DFT results

formula; symmetry; method; total magnetic moment per atom [μ_B/atom]
LaMg2H7; P41212; DFT (r2SCAN); 0.00
Ti4CO2; C2/c; r²SCAN+rVV10; 0.00